Calculated properties

With r2SCAN meta-GGA, we obtain for oxygen-vacancy–nitrogen complex near the interface of an amorphous HfO2 film on amorphous In3GaZn2O8 (0.0 Å into the a-HfO2 from interface 2) (remark: one site in one model; the glass itself may hold the carrier; includes a wider rearrangement of the stack; the same calculation in HSE06 missed its lab check) a transition level above valence band of amorphous In3GaZn2O8 (+4/+3) of 0.47 eV and a transition level above valence band of amorphous In3GaZn2O8 (+4/+2) of 0.45 eV.